First-principles data

optB88-vdW//rev-vdW-DF2 predicts that HCHO* dissociation to CH2* + O* on the CoAl(110) surface exposing both Al and Co (remark: not checked against measurements) has a reaction energy with each species adsorbed separately of -0.65 eV.

RPBE//r2SCAN+rVV10 predicts that the reaction PH* → P* + H* (decomposition of an adsorbed fragment; the group's H moves to a surface Ge atom that is two bonds from its site) bridging the two atoms of one dimer (Ge and Ge) on otherwise clean Si(001)-2×1, with its top layer of Ge (2.36 nm² cell) (remark: not checked against measurements) has a ΔrE of 0.40 eV.

RPBE//rev-vdW-DF2 predicts that the reaction RhCl(CO)2* + Si* → Rh(CO)2* + SiCl* on Rh(111) (remark: this method puts whole depositions too far uphill) has a reaction energy with each species adsorbed separately of -0.58 eV.

rev-vdW-DF2 predicts that CH3CHCHCCH* → CH3CCHCCH* + H* on Mo(321) (remark: not checked against measurements) has a reaction energy with each species adsorbed separately of -0.64 eV.

r2SCAN+rVV10//rev-vdW-DF2 gives MoO2(NH2)Br2_ads + H_ads → MoO2(NH2)Br_ads + HBr_ads on Mo2N(001) (β phase, Mo/N-terminated) (remark: this method puts whole depositions too far uphill) a reaction energy with each species adsorbed separately of 0.98 eV.

r2SCAN+rVV10//rev-vdW-DF2 predicts that CHNH2* → NH2* + CH* on Co/Si-terminated CoSi(100) (remark: not checked against measurements; the energy of spin polarization is rev-vdW-DF2's; the slab's lower magnetic state isn't used) has a reaction energy with each species adsorbed separately of -0.52 eV.

optB88-vdW//rev-vdW-DF2 predicts that the bond scission of adsorbed CH3OH that gives CH3* and OH* on the Al-terminated (110) surface of Al3Ta (remark: not checked against measurements) has a reaction energy with each species adsorbed separately of -1.67 eV.

RPBE//rev-vdW-DF2 gives the reaction Ru(CH3)Cp(CO)2* + H* → RuCp(CO)2* + CH4* on Ru(0001) (remark: this method puts whole depositions too far uphill) a reaction energy with each species adsorbed separately of -1.29 eV.

optB88-vdW//rev-vdW-DF2 predicts that CH2CCCHCHC* dissociation to CHCCCHCHC* + H* on the NiSi(111) surface exposing both Ni and Si (remark: not checked against measurements) has a reaction energy with each species adsorbed separately of 0.16 eV.

r2SCAN on r2SCAN+rVV10 geometries predicts that the reaction Si-O + H2O → Si-OH + H-O of one molecule with one Si-O bond in amorphous Si40O70 cell representing SiOₓ at x = 1.75 (at one 1.64 Å bond picked for a low transition state and for a low product, with the attacked Si bonded to 3 O and 1 Si, and the leaving O to 2 Si at an angle of 139° to the bond) (remark: the same calculation in r2SCAN+rVV10 missed its lab check on reaction energies; the glass is a bond-switching model) has an overall reaction energy from the free gas molecule and guest-free glass to the product (negative if downhill) of -0.52 eV.

r2SCAN+rVV10//rev-vdW-DF2 predicts that CH2NH2(ads) → CHNH2(ads) + H(ads) on Si-terminated Mo3Si(110) (remark: not checked against measurements) has a reaction energy with each species adsorbed separately of 0.52 eV.

optB88-vdW//r2SCAN+rVV10 gives the reaction [C6H13S]* + HfCl4 → Cl* + [C6H13S]HfCl3 at a full inhibitor layer of hexanethiol (bound by HexSH → C6H13S* + ½ H2; 6.1 per nm²) on bare W(110) slab (supercell area of 1.48 nm²) (remark: not checked against measurements) an overall reaction energy, separated reactants to separated products of 2.79 eV.